Computed values

Compound  Space group  Functional  Remark  Electron effective mass [electron masses]
Be4Mg2S3Se3  P3m1  r2SCAN+rVV10  -  0.66
S7Sn4Te  R3m  r²SCAN  -  0.38
Bi2O6PdSr  R3  r2SCAN+D3(BJ)-ATM  -  1.16
K2MgHfTe4  I-42m  r²SCAN  -  1.03
AlCuMg2S4  I-4  TASK  doubtful  0.49
CaSe5Zn4  I-4m2  GGA-PBEsol  -  0.12
Li2Sc2Se3Te  C2  GGA-PBEsol  -  1.12
InO8Sc3Zn2  R-3m  r²SCAN  -  0.37